Calculated properties

| Crystal | Space group | System | Method | Remark | Result |
|---|---|---|---|---|---|
| Mo2V2Se3Te5 | Pm, no. 6 | sheet, 2 ML | PBE+D3(BJ) | - | density of electronic states g(E) within roughly 0.2 eV on either side of the Fermi level 0.500 states/eV per atom |
| LiRhAl2 | Fm-3m, no. 225 | (110)-oriented surface, d_slab = 12.7 Å | DFT-PBE | - | density of electronic states g(E) within roughly 0.2 eV on either side of the Fermi level 0.391 states/eV per atom |
| NbWS4 | Pm, no. 6 | - | DFT-PBEsol | - | density of electronic states g(E) within roughly 0.2 eV on either side of the Fermi level 0.437 states/eV per atom |
| TiFeSb | - | (110) film, about 8 Å thick, with Zn for the outermost Ti | DFT-PBEsol | - | density of electronic states g(E) within roughly 0.2 eV on either side of the Fermi level 0.912 states/eV per atom; spin polarization near the Fermi level -29.77 %; maximum local spin moment 1.164 μB |
| TaNb3Ru4 | Cmmm, no. 65 | (010)-oriented surface, d_slab = 12.0 Å | DFT-PBE | - | density of electronic states g(E) within roughly 0.2 eV on either side of the Fermi level 0.898 states/eV per atom |
| CoFe | Cmmm, no. 65 | (010)-oriented surface, d_slab = 6.1 Å | DFT-PBE | - | density of electronic states g(E) within roughly 0.2 eV on either side of the Fermi level 0.829 states/eV per atom; spin polarization near the Fermi level -67.60 %; maximum local spin moment 2.822 μB |
| molybdenum | - | - | r2SCAN+D3(BJ)-ATM+SOC | - | density of electronic states g(E) within roughly 0.2 eV on either side of the Fermi level 0.558 states/eV per atom; average Fermi velocity 8.418 10⁵ m/s |
| WMnAs | P4/nmm, no. 129 | (100)-oriented surface, d_slab = 9.4 Å | DFT-PBEsol | doubtful | density of electronic states g(E) within roughly 0.2 eV on either side of the Fermi level 1.022 states/eV per atom |
| SrBi3 | Pm-3m, no. 221 | (111)-oriented surface, d_slab = 14.4 Å | DFT-PBEsol | - | density of electronic states g(E) within roughly 0.2 eV on either side of the Fermi level 0.611 states/eV per atom |
| HfRe2 | P63/mmc, no. 194 | (10-10)-oriented surface, d_slab = 4.5 Å | DFT (r2SCAN) | - | density of electronic states g(E) within roughly 0.2 eV on either side of the Fermi level 1.352 states/eV per atom |
| ZrOs2 | P63/mmc, no. 194 | (10-10)-oriented surface, d_slab = 9.0 Å | DFT (LDA) | - | density of electronic states g(E) within roughly 0.2 eV on either side of the Fermi level 1.161 states/eV per atom |
| scheelite-type yttrium chromate(V) | - | (001)-oriented surface, d_slab = 11.1 Å | DFT-PBEsol | - | density of electronic states g(E) within roughly 0.2 eV on either side of the Fermi level 0.429 states/eV per atom; spin polarization near the Fermi level 99.86 %; maximum local spin moment 0.883 μB |